DFT results

r2SCAN ΔSCF on r2SCAN+rVV10 geometries run on pristine (001) facet of m-HfO2, surface Hf atom (bonded to 5 O, and to Cl of the adsorbate; 0.8 Å below the adsorbate-free surface's top heavy atom; one of 2 alike) beside intact adsorbed TiCl4, surface coverage 0.95 nm⁻² (remark: its lab check passed, but had no case like this; the surface is metastable, as it has a lower form; at best metastable, as a reacted form is lower; less sure for a transition metal in a compound) finished: Hf 4f7/2 relative binding energy (substrate line set to zero) = -0.05 eV, initial-state contribution to the Hf 4f7/2 core-level shift relative to the substrate peak = -0.14 eV, final-state (screening) contribution to the Hf 4f7/2 binding energy shift from the substrate line = 0.09 eV